diamond-cubic Ge (Fd-3m), interstitial Fe, neutral, 2 unpaired electrons by r²SCAN (remark: sensitive to a small gap between the defect's levels) -> diagonal element of the isotropic on-site force-constant matrix of Fe 3.1 eV/Å²